Calculated properties

According to r²SCAN+D3(BJ), C$_{12}$H$_{12}$N$_{2}$Te$_{2}$ [P$\bar{1}$, triclinic] (remark: doubtful: the cell may not be fully relaxed) has a harmonic mean of the directional hole effective masses of 1.267 m₀.

At the r²SCAN level, ordered Mg$_{0.5}$Cd$_{0.5}$S [Pmn2$_{1}$, orthorhombic] shows a ΔE vs. Pmc21 order of 1.477 meV/atom.

According to LDA, Al$_{4}$CoFe$_{3}$ [P4/mmm, tetragonal] (P = 8 GPa) has a theoretical band-gap energy of 0.0 eV.

At the r²SCAN level, Nb2MoPt [P4/mmm] shows an E$_{f}$ of -0.3 eV/atom.